Formula, Symmetry, System, Functional, Remark, Result, expt.
indium sulfide, R-3c, -, DD-r2SCANH, -, computed band gap 1.77 eV, "In2S3 (β, I41/amd): band gap = 2.1 eV (indirect)"
Co3Ag2Cu3, P3m1, -, PBEsol, -, volume 12.5 Å³ per atom, -
Si2GeGa, Cm, -, r2SCAN, -, density 4.249 g/cm³; mean distance to the nearest neighbour 2.411 Å; lattice constant a 6.605 Å; lattice constant b 4.596 Å; lattice constant c 5.529 Å; β of the conventional cell 112.4 °, -
SrAuF5, P-1, lattice fixed to that of CaAuF5, HSE06, -, computed smallest direct gap 4.403 eV, -
VPd2Au, P4/mmm, -1.5% uniaxial strain along [100], HSE06, -, volume 15.0 Å³ per atom, -
SnGe, C2/m, under 4 GPa pressure, HSEsol, -, volume 26.3 Å³ per atom, -
Hf4SnPbAs6, I-42m, "biaxial ε∥ = +0.8%, (100) plane", SevenNet-l3i5 (machine-learned potential), without LO-TO splitting, top optical phonon 222 cm⁻¹, -
MgTiCu4, F-43m, -, SevenNet-l3i5 (machine-learned potential), -, volume 13.9 Å³ per atom, -
ZrIn6, Fm-3m, -, MACE-MPA-0 (machine-learned potential), -, bulk modulus 58 GPa, -
TiMoRuPt, Ama2, -, PBEsol, -, energy of formation -0.34 eV per atom, -
Sr2H3Br, P-3m1, -, SOGGA, -, elastic Debye temperature 317.1 K, -
V4Ga2CN, P-3m1, -, SCAN+rVV10, doubtful: it includes the strain energy of another functional's geometry, energy of formation -0.76 eV per atom, -
Ti3SnO8, Immm, -, PBEsol, -, mean electronic relative permittivity 6.817; long-wavelength refractive index (mean over directions) 2.611, -
RuCoPbO6, P312, -, HSEsol, doubtful, computed band gap 1.03 eV, -
KIBr2, P6_3/mmc, -, SevenNet-l3i5 (machine-learned potential), without LO-TO splitting, top optical phonon 191 cm⁻¹, -
Li4CuNBrCl, Imm2, "biaxial ε∥ = +1%, (010) plane", GW (G0W0 from r2SCAN), -, computed band gap 2.22 eV, -
RbBrF2, R-3m, "-2.25% equibiaxial strain in (0001), other strain components zero", vdW-DF-cx, -, lowest optical phonon at the zone centre (negative if imaginary) 90.31 cm⁻¹, -
TiPt6Si4, P-6m2, -, PBEsol, -, volume 14.8 Å³ per atom, -
lithium bismuthide, P6_3/mmc, -, PBEsol, -, computed smallest direct gap 0.894 eV, -
Hf4MoPd, P4/mmm, -, PBEsol, -, "density of states within about 0.2 eV of the Fermi level 1.171 states/eV per atom; Drude plasma energy (mean over directions) 4.446 eV; Drude plasma energy (in the basal plane) 4.884 eV; Drude plasma energy (along c) 3.408 eV; resistivity times mean free path, ρλ (mean over directions) 9.217 10⁻¹⁶ Ω m²; resistivity times mean free path, ρλ (in the basal plane) 7.577 10⁻¹⁶ Ω m²", -
AlVO4, P2/c, -, r2SCAN, -, lattice constant a 4.346 Å; lattice constant b 5.354 Å; lattice constant c 4.693 Å; density 4.316 g/cm³; mean distance to the nearest neighbour 1.804 Å; β of the conventional cell 90.03 °, -
Ti3MgN2, P6_3/mmc, -, HSE06, -, computed band gap 0.00 eV, -
LaY2Sn, P4/mmm, -, PBEsol, without LO-TO splitting, top optical phonon 149 cm⁻¹, -
Sn2Ge5C, Cmm2, -, PET-MAD-S 1.6 (machine-learned potential), -, energy of formation 0.34 eV per atom, -